DFT results

| Formula | Space group | Case | Method | Density of states within about 0.2 eV of the Fermi energy [states/eV per atom] | Spin polarization around the Fermi energy [%] | Maximum atom-resolved spin moment [μ_B] |
|---|---|---|---|---|---|---|
| FeRu(110) surface | Pm-3m, cubic | film thickness 4.2 Å | GGA-PBE | 1.456 | 7.68 | 2.787 |